Simulation summary

Clᵢ migration in cubic Cu (copper) (space group Fm-3m, no. 225) (exposed to HCl and H₂ at 1 bar each, extrapolated from infinite dilution, ignoring compound formation) was studied in r²SCAN + harmonic transition-state theory (remark: not checked against measurements; the small cell strains the interstitial, raising its energy; the small cell strains the saddle, raising its energy), where its log10 P (permeability in atoms/m/s, T = 100 °C) equals -55.1, its log10 P (permeability in atoms/m/s, T = 400 °C) equals -22.8 and its log10 P (permeability in atoms/m/s, T = 800 °C) equals -7.8.
One CH4 molecule in amorphous carbon-doped silicon oxide (SiCOH) with a methyl/Si molar ratio of two thirds (represented by Si₂₇C₁₈O₄₅H₅₄) (most stable site in a single supercell, center 3.05 Å from the nearest unperturbed host atom, shortest guest–host distance d(H–H) = 2.53 Å, static) was studied in r²SCAN+rVV10 (remark: the glass is a bond-switching model), where its overall charge on the molecule by Bader partitioning equals 0.00 e, its max. bond length (molecule) equals 1.092 angstrom, its displacement of the most displaced atom of the amorphous host equals 0.30 angstrom and its distortion energy of the glass matrix equals 0.01 eV.
Within RPBE//rev-vdW-DF2, the elementary step N₂H₄* → NH₂NH* + H* on Cl-covered Rh(111) with 6.0 preadsorbed Cl atoms per nm² (lateral cell area: 1.01 nm²) (remark: any barrier to entering the layer is left out) is found to have an ETS − E(gas-phase reactant) of 0.53 eV.
Within PBEsol on r²SCAN+rVV10 geometries, an unsupported monoclinic θ-Al₂O₃(001) film (C2/m, 6 cation layers) (2×1 slab supercell, top and bottom each binding 5 H₂O per 34 Å² cell, (hkl) in the 11.8 × 2.9 × 5.6 Å setting) (remark: not checked against measurements) is found to have an energy with respect to the bulk α phase (corundum, R-3c) and gas-phase H₂O at 0 K of -125.0 meV per cation and an energy of the crystal that it was cut from relative to the bulk α (corundum, R-3c) phase of 94.7 meV per cation.
Within CCSD(T)//ωB97X-D3(BJ), the gas-phase dissociative electron attachment e⁻ + Te(SiH3)2 → Te(SiH3)⁻ + SiH3 (remark: not checked against measurements) is found to have a reaction threshold energy from thermochemistry at 0 K of 0.27 eV.
Within transition-state theory on optB88-vdW//r²SCAN+rVV10, the reaction [C2H3O2]* + Hf(MeCp)2Me(OMe) → Me* + [C2H3O2]Hf(MeCp)2(OMe) (Hf(MeCp)2Me(OMe) = methoxo(methyl)bis(methylcyclopentadienyl)hafnium) at a full inhibitor layer of acetic acid (bound by AcOH + OH* → C2H3O2* + H2O; 3.4 per nm²) on a-SiO₂ slab with 4.1 surface OH per nm² (10 Pa gas pressure, 1.45 nm² cell) (remark: not checked against measurements; an unconfirmed saddle; one patch of a glass that a learned potential made; the slab has a lower form; with estimated vibrations) is found to have a log10 of the surface reaction rate constant relative to the adsorbed state, k in s⁻¹, T = 250 °C of -6.8.
Within DD-RSH-CAM, a Pd interstitial defect in baddeleyite (zirconium dioxide) (remark: a lower state may be missing; less sure for a partly filled d or f shell; the carriers may be the host's own; a charge may not be stable; this method missed its lab check) is found to have a trap level Et − Ev (4+/2+) of 0.88 eV and a trap depth Ec − Et (4+/2+) of 5.40 eV.
antipolar orthorhombic (Pbca) ZrO2 with Ge on 6.25% of the cation sites (clamped to the polar phase's (001) plane at +2% biaxial strain, in its own lowest orientation, one quasi-random Zr30Ge2O64 cell) was studied in HSE06 on r²SCAN+rVV10 geometries (remark: not checked against measurements), where its ΔE vs. polar Pca21 film equals 54.7 meV per formula unit.
The etch step (*Ge)2(*GeH)Si(OH) + HCl(g) → (*Ge)2(*GeH)SiCl + H2O(g) (HCl replacing OH) on slab of Si₀.₅Ge₀.₅(100) with OH and H bonded to the Si and Ge atoms of each dimer, respectively, on alternating sides of the row (cleavage of the 1.66 Å bond of the Si initially coordinated by O at 1.66 Å and Ge at 2.39, 2.39 and 2.46 Å, cell area 1.22 nm²) was studied in transition-state theory on HSE06-D3(BJ)//r²SCAN+rVV10 with a ωB97M-V cluster correction (remark: r2SCAN+rVV10 missed its lab check on barriers; one random arrangement of the alloy), where its log10 of the reaction rate per free site in s⁻¹ from the gas phase at 1 Torr and 25 °C equals -6.4, its log10 of the reaction rate per free site in s⁻¹ from the gas phase at 1 Torr and 250 °C equals -2.7, its log10 of the reaction rate per free site in s⁻¹ from the gas phase at 1 Torr and 600 °C equals -0.6, its log10 of the rate constant in s⁻¹ for reaction from the adsorbed state at 25 °C equals -2.6, its log10 of the rate constant in s⁻¹ for reaction from the adsorbed state at 250 °C equals 3.8 and its log10 of the rate constant in s⁻¹ for reaction from the adsorbed state at 600 °C equals 7.2.
Within HSE06 hybrid DFT, a-In-Ga-O (In:Ga = 3:1) containing an H_i defect (180-atom supercell, sample 6, EF at the CBM, referenced to ½H₂) (remark: a learned potential made the glass; not checked against measurements) is found to have a formation energy at the most stable site in charge state +1 of -1.00 eV and a ΔEf(q = -1) at the lowest-energy site, with q = -1 limited to the hydride of 0.95 eV.
Within ωB97M-V//ωB97X-D3(BJ), the gas-phase dissociation Cu(OtBu)⁻ → Cu + OtBu⁻ (remark: not checked against measurements) is found to have a dissociation energy (T = 0 K) of 1.91 eV.
Within HSE06 hybrid DFT, a stack of amorphous Al₂O₃ between W(110) electrodes with 6.2 extra O atoms/nm² (the stack's interface 2) (remark: one small model of the interface; this method failed its lab check) is found to have an n-type Schottky barrier height (metal Fermi level to oxide CBM) of 1.55 eV.